Compound, System, Method, Electron affinity [eV]
ordered GeS0.25Se0.75, "Te(Se) defect (site 1 of 2) in a sheet, with 16.7% tellurium", HSEsol, 3.22